First-principles data

DFT-PBEsol gives LiMgHBr2 (space group P2/m) an average Li-site bond length (8 nearest neighbors) of 3.141 Å.